- 3C-SiC (F-43m) with Ga on 3.7% of the C sites (1.8×10²¹ cm⁻³), periodic array of neutral dopants, at the undoped r2SCAN lattice, no spin-orbit coupling: HSE06 on r²SCAN geometries (remark: not checked against measurements; the valence band edge is ill-defined) calculated mean energy of the lowest majority-spin impurity band in the gap (above the valence band edge) 0.12 eV, calculated bottom of the lowest majority-spin impurity band in the gap (above the valence band edge) -0.13 eV, calculated top of the lowest majority-spin impurity band in the gap (above the valence band edge) 1.46 eV, filling of the lowest majority-spin impurity band in the gap 100 %, share on Ga of the lowest majority-spin impurity band in the gap 36 %, share on Ga's neighbors of the lowest majority-spin impurity band in the gap 30 %